Calculated properties

| compound | symmetry | system | theory | result |
|---|---|---|---|---|
| monoclinic Sc5Fe | C2/m | (100) face, 20.4 Å thin film | r²SCAN | mean distance to the nearest neighbour 2.752 Å; distance between the film's outermost nuclei 18.61 Å; shortest distance between two atoms 2.605 Å |
| orthorhombic WPt5 | Cmmm | (010) face, 11.7 Å thin film | r²SCAN | mean distance to the nearest neighbour 2.694 Å; distance between the film's outermost nuclei 9.555 Å; shortest distance between two atoms 2.673 Å |
| rhombohedral Ba4CaTe5 | R-3m | (11-20) face, 4.8 Å thin film | HSE06 | mean distance to the nearest neighbour 3.222 Å; distance between the film's outermost nuclei 2.531 Å; shortest distance between two atoms 3.034 Å |
| orthorhombic BaSr2FeO5 | Immm | (010) face, 5.8 Å thin film | r²SCAN | mean distance to the nearest neighbour 2.143 Å; distance between the film's outermost nuclei 5.727 Å; shortest distance between two atoms 1.737 Å |
| K2NaGaAs2 | - | (010)-oriented slab, approx. thickness 7 Å, Cs instead of the outermost K | PBEsol | mean distance to the nearest neighbour 2.903 Å; height between the outermost atoms 5.676 Å; distance from a replaced site to the nearest atom of the rest of the film 3.429 Å |
| rhombohedral Fe6Co | R-3m | (0001) face, 11.3 Å thin film | PBEsol | mean distance to the nearest neighbour 2.360 Å; distance between the film's outermost nuclei 10.25 Å; shortest distance between two atoms 2.313 Å |
| rhombohedral Ti4Ru | R-3m | (10-10) face, 5.1 Å thin film | r²SCAN | mean distance to the nearest neighbour 2.502 Å; distance between the film's outermost nuclei 4.127 Å; shortest distance between two atoms 2.357 Å |
| orthorhombic Ag2Se | Pnma | (100) face, 10.5 Å thin film | PBEsol | mean distance to the nearest neighbour 2.581 Å; distance between the film's outermost nuclei 9.154 Å; shortest distance between two atoms 2.528 Å |